Crystal  Space group  System  Theory  ΔH_f [eV atom⁻¹]
Ba₂Bi  R3̄m  spin-restricted  r2SCAN+rVV10  -0.82
PbCdI4  C2/m  -  r2SCAN+rVV10  -0.71
Li₄PdF₂  P3m1  -  r²SCAN  -1.88
NaLaS₂  R3̄m  -  r²SCAN  -2.13